Within SevenNet-l3i5 (machine-learned potential), Sn7S2SeTe4 in R3m is found to have an elastic constant C44 of 8.91 GPa, a Poisson's ratio (Hill average) of 0.355, a longitudinal speed of sound in a polycrystal of 2.862 km/s, a transverse speed of sound in a polycrystal of 1.359 km/s and an elastic Debye temperature of 146.5 K. LaZnP in P6_3/mmc was studied in PBEsol, where its elastic constant C44 equals 78.37 GPa, its Poisson's ratio (Hill average) equals 0.225, its longitudinal speed of sound in a polycrystal equals 5.164 km/s, its transverse speed of sound in a polycrystal equals 3.075 km/s and its elastic Debye temperature equals 372.4 K. ordered In0.2Al0.8P0.2Sb0.8 in I-4 was studied in SevenNet-l3i5 (machine-learned potential), where its elastic constant C44 equals 25.91 GPa, its Poisson's ratio (Hill average) equals 0.311, its Vickers hardness (empirical estimate) equals 3.194 GPa, its longitudinal speed of sound in a polycrystal equals 4.280 km/s, its transverse speed of sound in a polycrystal equals 2.241 km/s and its elastic Debye temperature equals 242.3 K. Within PBEsol, Li2PtAl in F-43m is found to have an elastic constant C44 of 66.18 GPa, a Poisson's ratio (Hill average) of 0.305, a longitudinal speed of sound in a polycrystal of 4.487 km/s, a transverse speed of sound in a polycrystal of 2.375 km/s and an elastic Debye temperature of 332.4 K. Within PET-OMat-S (machine-learned potential), WRhPtPd in P4mm is found to have an elastic constant C44 of 99.79 GPa, a highest zone-centre vibration of the computed cell of 208.1 cm⁻¹, a Poisson's ratio (Hill average) of 0.311, a longitudinal speed of sound in a polycrystal of 4.646 km/s, a transverse speed of sound in a polycrystal of 2.431 km/s and an elastic Debye temperature of 326.5 K. Al2SbBi in R-3m was studied in PET-OMat-S (machine-learned potential), where its elastic constant C44 equals 29.87 GPa, its Poisson's ratio (Hill average) equals 0.365, its longitudinal speed of sound in a polycrystal equals 3.489 km/s, its transverse speed of sound in a polycrystal equals 1.608 km/s and its elastic Debye temperature equals 184.5 K. NiPbF6 in R-3 was studied in r2SCAN, where its elastic constant C44 equals 45.47 GPa, its largest spin moment on one atom equals 1.747 μB, its Poisson's ratio (Hill average) equals 0.198, its longitudinal speed of sound in a polycrystal equals 3.474 km/s, its transverse speed of sound in a polycrystal equals 2.131 km/s and its elastic Debye temperature equals 296.0 K. CdHg5S2Te4 in P3m1 was studied in PET-OMat-S (machine-learned potential), where its elastic constant C44 equals 12.01 GPa, its Poisson's ratio (Hill average) equals 0.337, its longitudinal speed of sound in a polycrystal equals 2.772 km/s, its transverse speed of sound in a polycrystal equals 1.375 km/s and its elastic Debye temperature equals 142.6 K. Within MACE-MPA-0 (machine-learned potential), Ba2ScTaO6 in P4/mmm is found to have an elastic constant C44 of 87.29 GPa, a Poisson's ratio (Hill average) of 0.244, a longitudinal speed of sound in a polycrystal of 6.266 km/s, a transverse speed of sound in a polycrystal of 3.647 km/s and an elastic Debye temperature of 494.1 K. Ca3Ag3SbP2 in P-6 was studied in PBEsol, where its elastic constant C44 equals 43.62 GPa, its Poisson's ratio (Hill average) equals 0.257, its longitudinal speed of sound in a polycrystal equals 4.707 km/s, its transverse speed of sound in a polycrystal equals 2.692 km/s and its elastic Debye temperature equals 324.2 K. Sr3Sb2P in P-62m was studied in MACE-MPA-0 (machine-learned potential), where its elastic constant C44 equals 22.29 GPa, its Poisson's ratio (Hill average) equals 0.248, its longitudinal speed of sound in a polycrystal equals 3.756 km/s, its transverse speed of sound in a polycrystal equals 2.173 km/s and its elastic Debye temperature equals 220.8 K. FeNi4Zn3 in P4/mmm was studied in SevenNet-l3i5 (machine-learned potential), where its elastic constant C44 equals 77.99 GPa, its Poisson's ratio (Hill average) equals 0.358, its longitudinal speed of sound in a polycrystal equals 5.057 km/s, its transverse speed of sound in a polycrystal equals 2.380 km/s and its elastic Debye temperature equals 349.2 K. Within PBEsol, ordered Cd0.75Mg0.25S0.5Te0.5 in R3m is found to have an elastic constant C44 of 12.22 GPa, a Poisson's ratio (Hill average) of 0.360, a longitudinal speed of sound in a polycrystal of 3.687 km/s, a transverse speed of sound in a polycrystal of 1.725 km/s and an elastic Debye temperature of 188.6 K. Fe3CoPdNi in P3m1 was studied in PET-OMat-S (machine-learned potential), where its elastic constant C44 equals 45.50 GPa, its Poisson's ratio (Hill average) equals 0.367, its longitudinal speed of sound in a polycrystal equals 5.118 km/s, its transverse speed of sound in a polycrystal equals 2.346 km/s and its elastic Debye temperature equals 342.0 K. Within PET-OMat-S (machine-learned potential), FePtNi2 in P4/mmm is found to have an elastic constant C44 of 129.1 GPa, a Poisson's ratio (Hill average) of 0.257, a longitudinal speed of sound in a polycrystal of 4.847 km/s, a transverse speed of sound in a polycrystal of 2.774 km/s and an elastic Debye temperature of 396.3 K. NbRuIr2 in P4/mmm was studied in MACE-MPA-0 (machine-learned potential), where its elastic constant C44 equals 207.7 GPa, its Poisson's ratio (Hill average) equals 0.271, its longitudinal speed of sound in a polycrystal equals 6.073 km/s, its transverse speed of sound in a polycrystal equals 3.404 km/s and its elastic Debye temperature equals 455.7 K. MoAu7 in P-6m2 was studied in EAM (force field), where its elastic constant C44 equals 21.51 GPa, its Poisson's ratio (Hill average) equals 0.416, its longitudinal speed of sound in a polycrystal equals 3.325 km/s, its transverse speed of sound in a polycrystal equals 1.260 km/s and its elastic Debye temperature equals 165.1 K. Within MACE-MPA-0 (machine-learned potential), HfAuZn4 in P6/mmm is found to have an elastic constant C44 of 16.72 GPa, a Poisson's ratio (Hill average) of 0.349, a longitudinal speed of sound in a polycrystal of 3.656 km/s, a transverse speed of sound in a polycrystal of 1.759 km/s and an elastic Debye temperature of 232.5 K. Within PET-MAD-S 1.6 (machine-learned potential), K5H4Cl in R-3m is found to have an elastic constant C44 of 14.35 GPa, a Poisson's ratio (Hill average) of 0.205, a longitudinal speed of sound in a polycrystal of 4.268 km/s, a transverse speed of sound in a polycrystal of 2.599 km/s and an elastic Debye temperature of 295.0 K. ordered Mg0.25Hg0.5Zn0.25Te in P3m1 was studied in PET-OMAD-S (machine-learned potential), where its elastic constant C44 equals 9.79 GPa, its Poisson's ratio (Hill average) equals 0.362, its longitudinal speed of sound in a polycrystal equals 2.972 km/s, its transverse speed of sound in a polycrystal equals 1.383 km/s and its elastic Debye temperature equals 145.2 K. Within PET-OMat-S (machine-learned potential), La2Zn5In3 in P-4m2 is found to have an elastic constant C44 of 19.44 GPa, a Poisson's ratio (Hill average) of 0.330, a longitudinal speed of sound in a polycrystal of 3.584 km/s, a transverse speed of sound in a polycrystal of 1.806 km/s and an elastic Debye temperature of 212.8 K. Bi2SbTe3 in P-3m1 was studied in PET-OMat-S+D3(BJ) (machine-learned potential), where its elastic constant C44 equals 28.90 GPa and its Poisson's ratio (Hill average) equals 0.301. Within PBEsol, BaLaPt in P4/nmm is found to have an elastic constant C44 of 3.19 GPa and a Poisson's ratio (Hill average) of 0.398. SrCdS2O8 in R-3 (lattice parameters set to SrMgS2O8 values) was studied in SevenNet-l3i5 (machine-learned potential), where its elastic constant C44 equals 36.13 GPa, its Poisson's ratio (Hill average) equals 0.331, its longitudinal speed of sound in a polycrystal equals 5.160 km/s, its transverse speed of sound in a polycrystal equals 2.593 km/s and its elastic Debye temperature equals 375.2 K. Within EAM (force field), Cu3Ag in P6_3/mmc is found to have an elastic constant C44 of 19.92 GPa, a Poisson's ratio (Hill average) of 0.428, a longitudinal speed of sound in a polycrystal of 3.823 km/s, a transverse speed of sound in a polycrystal of 1.357 km/s and an elastic Debye temperature of 192.4 K. MoCu5 in P-62m (lattice parameters set to MoPd5 values) was studied in SevenNet-l3i5 (machine-learned potential), where its elastic constant C44 equals 5.79 GPa, its Poisson's ratio (Hill average) equals 0.391, its longitudinal speed of sound in a polycrystal equals 2.980 km/s, its transverse speed of sound in a polycrystal equals 1.260 km/s and its elastic Debye temperature equals 171.1 K. Within MACE-MPA-0 (machine-learned potential), RbIrPO6 in P312 is found to have an elastic constant C44 of 9.57 GPa, a Poisson's ratio (Hill average) of 0.351, a longitudinal speed of sound in a polycrystal of 4.391 km/s, a transverse speed of sound in a polycrystal of 2.105 km/s and an elastic Debye temperature of 282.9 K. Within HSE06, HfPdFeGa in F-43m (remark: not the ground state) is found to have an elastic constant C44 of 67.50 GPa, a largest spin moment on one atom of 2.303 μB, a Poisson's ratio (Hill average) of 0.326, a longitudinal speed of sound in a polycrystal of 4.357 km/s, a transverse speed of sound in a polycrystal of 2.212 km/s and an elastic Debye temperature of 295.7 K. Y2ZrN3 in P-3m1 was studied in MACE-MPA-0 (machine-learned potential), where its elastic constant C44 equals 130.7 GPa, its Poisson's ratio (Hill average) equals 0.214, its longitudinal speed of sound in a polycrystal equals 7.620 km/s, its transverse speed of sound in a polycrystal equals 4.594 km/s and its elastic Debye temperature equals 629.9 K. Hf3RhFe2Al3 in P-62m was studied in MACE-MPA-0 (machine-learned potential), where its elastic constant C44 equals 90.17 GPa, its Poisson's ratio (Hill average) equals 0.317, its longitudinal speed of sound in a polycrystal equals 4.589 km/s, its transverse speed of sound in a polycrystal equals 2.376 km/s and its elastic Debye temperature equals 314.2 K. Within PET-OMat-S (machine-learned potential), MgZnPbVO6 in R3 is found to have an elastic constant C44 of 36.54 GPa, a Poisson's ratio (Hill average) of 0.284, a longitudinal speed of sound in a polycrystal of 4.955 km/s, a transverse speed of sound in a polycrystal of 2.721 km/s and an elastic Debye temperature of 392.3 K. Within PET-MAD-S 1.6 (machine-learned potential), Au2SbSe in R-3m is found to have an elastic constant C44 of 40.66 GPa, a Poisson's ratio (Hill average) of 0.408, a longitudinal speed of sound in a polycrystal of 3.163 km/s, a transverse speed of sound in a polycrystal of 1.244 km/s and an elastic Debye temperature of 150.2 K.